DFT results

pristine NiSi(010) in the Pnma setting with b as the smallest lattice parameter, surface Si atom (bonded to 4 Ni and Si, and to P of the adsorbate; 0.1 Å above the adsorbate-free surface's top heavy atom; one of 2 alike) beside reacted PH3 (split into PH2 (on Si) and H (on Si)), coverage 0.89 per nm² by r2SCAN ΔSCF on r2SCAN+rVV10 geometries (remark: its lab check passed, but had no case like this; the thin slab distorts; the surface is metastable, as it has a lower form; other products may be lower) → Si 2p3/2 core-level binding energy (CLBE, Fermi-level reference, aligned to one measured peak) 99.48 eV, silicon 2p3/2 core-electron binding energy shift (ΔCEBE) from the same level in the substrate -0.09 eV, ΔBE_initial(Si 2p3/2) vs. substrate peak -0.11 eV, final-state contribution to the Si 2p3/2 core-level shift relative to the substrate peak 0.02 eV
α-cristobalite SiO2(101) with 4.9 single silanols per nm², Si atom (in Cl4HOSi2; bonded to O, Cl and Si, and to O of the surface) of the adsorbed product of the step O-Si(SiCl3)Cl2* + H2O → O-Si(SiCl3)Cl(OH)* + HCl (earlier: Si2Cl6 binds at O-H and loses Cl as HCl; SiCl3 = trichlorosilyl), coverage 0.61 per nm² by PBEsol ΔSCF on r2SCAN+rVV10 geometries (remark: its lab check passed, but had no case like this; the product may have lower forms) → Si 2p3/2 binding energy (referenced to the vacuum level of the adsorbate-free surface, calibrated to one measured line) 108.17 eV, silicon 2p3/2 core-electron binding energy shift (ΔCEBE) from the same level in the substrate -0.24 eV
bare Si(100), with buckled dimers (p(2×2)), surface Si atom (bonded to 3 Si, and to N of the adsorbate; 0.4 Å below the adsorbate-free surface's top heavy atom; one of 3 alike) beside reacted Sn(NMe2)4 (split into C6H18N3Sn (on Si) and C2H6N (on Si)), coverage 0.85 per nm² by r2SCAN ΔSCF on r2SCAN+rVV10 geometries (remark: its lab check passed, but had no case like this; other products may be lower) → Si 2p3/2 binding energy (referenced to the vacuum level of the adsorbate-free surface, calibrated to one measured line) 104.87 eV, silicon 2p3/2 core-electron binding energy shift (ΔCEBE) from the same level in the substrate 0.63 eV, ΔBE_initial(Si 2p3/2) vs. substrate peak 0.48 eV, final-state contribution to the Si 2p3/2 core-level shift relative to the substrate peak 0.15 eV
bare (0001) surface of α-Al2O3, Si atom (bonded to 3 H and N, and to O of the surface) of intact adsorbed trisilylamine, coverage 0.73 per nm² by PBEsol ΔSCF on r2SCAN+rVV10 geometries (remark: its lab check passed, but had no case like this; at best metastable, as a reacted form is lower) → Si 2p3/2 binding energy (referenced to the vacuum level of the adsorbate-free surface, calibrated to one measured line) 106.87 eV
hydroxylated monoclinic ZrO2(-111) surface (4.5 bridging OH/nm²), Si atom (bonded to 2 N and 2 C) of intact adsorbed SiMe2(NMe2)2, coverage 0.75 per nm² by r2SCAN ΔSCF on r2SCAN+rVV10 geometries (remark: its lab check passed, but had no case like this; a bond of the surface opens) → Si 2p3/2 binding energy (referenced to the vacuum level of the adsorbate-free surface, calibrated to one measured line) 106.26 eV
4H-SiC(0001) slab with one H atom bonded to each top-layer Si atom by HSE06 ΔSCF on r2SCAN+rVV10 geometries → interior Si 2p3/2 BE (depth ≈ 4 Å, vs. E_vac, one-point calibration to experiment) 105.64 eV, interior C 1s BE (depth ≈ 4 Å, vs. E_vac, one-point calibration to experiment) 288.04 eV
Ir(111), with a quarter layer of O in fcc hollows (2×2), Si atom (bonded to N and 3 C; one of 2 alike) of intact adsorbed SiMe3(NHSiMe3), coverage 0.98 per nm² by r2SCAN ΔSCF on r2SCAN+rVV10 geometries (remark: its lab check passed, but had no case like this) → Si 2p3/2 core-level binding energy (CLBE, Fermi-level reference, aligned to one measured peak) 99.79 eV
bare CoSi2(111), ending in a Si-Co-Si trilayer, Si atom (bonded to 3 H and N; one of 3 alike) of intact adsorbed trisilylamine, coverage 0.91 per nm² by r2SCAN ΔSCF on r2SCAN+rVV10 geometries (remark: its lab check passed, but had no case like this; at best metastable, as a reacted form is lower) → Si 2p3/2 core-level binding energy (CLBE, Fermi-level reference, aligned to one measured peak) 101.16 eV, silicon 2p3/2 core-electron binding energy shift (ΔCEBE) from the same level in the substrate 1.77 eV, ΔBE_initial(Si 2p3/2) vs. substrate peak 0.38 eV, final-state contribution to the Si 2p3/2 core-level shift relative to the substrate peak 1.39 eV
clean C54-TiSi2(001), surface Si atom (bonded to 2 Si and 4 Ti, and to B of the adsorbate; 0.1 Å below the adsorbate-free surface's top heavy atom) beside intact adsorbed BCl3, coverage 0.64 per nm² by RPBE ΔSCF on r2SCAN+rVV10 geometries (remark: its lab check passed, but had no case like this; the thin slab distorts; the surface is metastable, as it has a lower form) → Si 2p3/2 core-level binding energy (CLBE, Fermi-level reference, aligned to one measured peak) 99.03 eV, silicon 2p3/2 core-electron binding energy shift (ΔCEBE) from the same level in the substrate -0.05 eV
pristine AlN(10-10), Si atom (bonded to 2 H and 2 Cl) of intact adsorbed SiH2Cl2, coverage 1.08 per nm² by PBEsol ΔSCF on r2SCAN+rVV10 geometries (remark: its lab check passed, but had no case like this; at best metastable, as a reacted form is lower; less sure, as electrons probably drifted into a level that the hole pulls down) → Si 2p3/2 binding energy (referenced to the vacuum level of the adsorbate-free surface, calibrated to one measured line) 108.19 eV
clean, distorted cubic TaN(100) surface, Si atom (in SiH3; bonded to 3 H, and to 2 Ta of the surface; one of 2 alike) of reacted Si2H6 (split into 2 × SiH3 (on Ta)), coverage 0.65 per nm² by RPBE ΔSCF on r2SCAN+rVV10 geometries (remark: its lab check passed, but had no case like this; the thin slab distorts; the surface is metastable, as it has a lower form; the slab is probably too thin, so it may be 0.4 eV off; other products may be lower) → Si 2p3/2 core-level binding energy (CLBE, Fermi-level reference, aligned to one measured peak) 100.17 eV
Si0.5Ge0.5(100)-(2×1) slab whose dimer atoms each carry one H, surface Si atom (bonded to H, Si and Ge, and to Si of the adsorbate; 0.1 Å above the adsorbate-free surface's top heavy atom) beside reacted SiF2 (inserted into a surface Ge-Si bond), coverage 0.82 per nm² by PBEsol ΔSCF on r2SCAN+rVV10 geometries (remark: its lab check passed, but had no case like this; one random arrangement of the alloy; other products may be lower) → Si 2p3/2 binding energy (referenced to the vacuum level of the adsorbate-free surface, calibrated to one measured line) 104.19 eV, silicon 2p3/2 core-electron binding energy shift (ΔCEBE) from the same level in the substrate 0.11 eV
pristine TiN(100), Si atom (in H9NSi3; bonded to 3 H and N) of reacted trisilylamine (rearranged), coverage 0.86 per nm² by PBEsol ΔSCF on r2SCAN+rVV10 geometries (remark: its lab check passed, but had no case like this; other products may be lower) → Si 2p3/2 core-level binding energy (CLBE, Fermi-level reference, aligned to one measured peak) 101.69 eV
hydroxylated bixbyite In2O3(111), with 3.4 bridging OH per nm², Si atom (in C3H9Si; bonded to 3 C, and to O of the surface) of the adsorbed product of the step O-H* + SiMe3(NMe2) → O-SiMe3* + HNMe2, coverage 0.56 per nm² by PBEsol ΔSCF on r2SCAN+rVV10 geometries (remark: its lab check passed, but had no case like this; the product may have lower forms) → Si 2p3/2 binding energy (referenced to the vacuum level of the adsorbate-free surface, calibrated to one measured line) 104.81 eV
a-Si3N4 surface at coverages of 4.3 nm⁻² for NH2 and 4.3 nm⁻² for NH, surface Si atom (bonded to 3 N, and to F of the adsorbate; 1.8 Å below the adsorbate-free surface's top heavy atom) beside reacted hexafluorobutadiene (split into C4F5 (on N) and F (on Si)), coverage 0.86 per nm² by r2SCAN ΔSCF on r2SCAN+rVV10 geometries (remark: its lab check passed, but had no case like this; one small patch, and a learned potential made the glass; the surface is metastable, as it has a lower form; other products may be lower) → Si 2p3/2 binding energy (referenced to the vacuum level of the adsorbate-free surface, calibrated to one measured line) 105.84 eV, silicon 2p3/2 core-electron binding energy shift (ΔCEBE) from the same level in the substrate 0.60 eV, ΔBE_initial(Si 2p3/2) vs. substrate peak 0.34 eV, final-state contribution to the Si 2p3/2 core-level shift relative to the substrate peak 0.26 eV
(0001)-oriented wurtzite-phase ZnO, surface-hydroxylated to 5.6 bridging OH groups/nm², Si atom (in C3H9Si; bonded to 3 C, and to O of the surface) of reacted SiMe3Cl (split into C3H9Si (on O) and Cl (on Zn)), coverage 0.92 per nm² by HSE06 ΔSCF on r2SCAN+rVV10 geometries (remark: its lab check passed, but had no case like this; the slab has an unscreened polarization field; the slab's own field lowers the top's lines by roughly 0.2 eV against the substrate's; other products may be lower) → Si 2p3/2 binding energy (referenced to the vacuum level of the adsorbate-free surface, calibrated to one measured line) 103.53 eV